Calculated properties

rev-vdW-DF2 run on reaction Co(iPr-dad)2* → Co(iPr-dad)* + iPr-dad* on Si-terminated CoSi2(111) precovered with 5.4 Cl per nm², 1.49 nm² cell, iPr-dad: 1,4-diisopropyl-1,4-diazabutadiene (remark: DFT didn't follow the whole path) finished: dTS(Co-N), breaking bond = 1.93 Å, rigid-slab imaginary frequency at the first-order saddle point, given as a positive number = 137 cm-1, q_ads(TS), net Bader charge = 0.60 e, ZPE correction to the forward barrier = -0.06 eV
a mean-field microkinetic model on r²SCAN+rVV10//rev-vdW-DF2 (worse than guessing on published processes) run on thermal ALD of NiSi2 on Si-terminated NiSi2(111) from Ni(CH2CHCH2)2, then Si2Cl6, then H2, doses: 10 Pa for 2 s then 100 Pa for 10 s then 100 Pa for 10 s, with 5 s purges (remark: this model missed its lab check; growth from the precursor alone may be false; the model has no sink for the precursor's carbon, so any that stays limits growth; saturation is unsure, as dense layers rebuild the surface; unlimited, CVD-like growth from an endless supply of gas, off the film's composition, with solid C favoured) finished: net number of Si atoms deposited per unit area per cycle at 300 °C = 0.00 atoms/nm², net number of Si atoms deposited per unit area per cycle at 400 °C = 0.037 atoms/nm²